Mg in dilute solid solution in ordered Hf₀.₅Zr₀.₅C [P4/mmm, no. 123] was studied in r2SCAN, where its magnesium heat of solution equals 2.50 eV, its ΔH_sol(Mg) at saturation equals 2.50 eV and its Mg impurity relaxation volume Ω_rel equals 0.3 Å3.
Within r2SCAN, Mg in dilute solid solution in Co₁₃Ga₃ [Amm2, no. 38] is found to have a magnesium heat of solution of 0.35 eV, a ΔH_sol(Mg) at saturation of 0.59 eV and a Mg impurity relaxation volume Ω_rel of 2.4 Å3.
Mg in dilute solid solution in CoRu [Pmma, no. 51] was studied in r2SCAN, where its magnesium heat of solution equals 0.29 eV, its ΔH_sol(Mg) at saturation equals 0.52 eV and its Mg impurity relaxation volume Ω_rel equals 2.6 Å3.
Within r2SCAN, Mg in dilute solid solution in Ru₃Si [P4/mmm, no. 123] is found to have a magnesium heat of solution of -0.58 eV, a ΔH_sol(Mg) at saturation of 0.41 eV and a Mg impurity relaxation volume Ω_rel of 3.1 Å3.
Mg in dilute solid solution in Fe₃Ir₄ [I4/mmm, no. 139] was studied in r2SCAN, where its magnesium heat of solution equals -0.73 eV, its ΔH_sol(Mg) at saturation equals 0.32 eV and its Mg impurity relaxation volume Ω_rel equals 2.4 Å3.
Mg in dilute solid solution in C₅Zr₆ [C2/m, no. 12] was studied in r2SCAN, where its magnesium heat of solution equals 2.38 eV, its ΔH_sol(Mg) at saturation equals 2.38 eV and its Mg impurity relaxation volume Ω_rel equals -0.2 Å3.
Within r2SCAN, Mg in dilute solid solution in B₃Co₁₀Ge [Fm3̄m, no. 225] is found to have a magnesium heat of solution of 0.20 eV, a ΔH_sol(Mg) at saturation of 0.63 eV and a Mg impurity relaxation volume Ω_rel of 3.9 Å3.
Mg in dilute solid solution in B₆Co₂₁Sn₂ [Fm3̄m, no. 225] was studied in r2SCAN, where its magnesium heat of solution equals -0.18 eV, its ΔH_sol(Mg) at saturation equals 0.21 eV and its Mg impurity relaxation volume Ω_rel equals 3.7 Å3.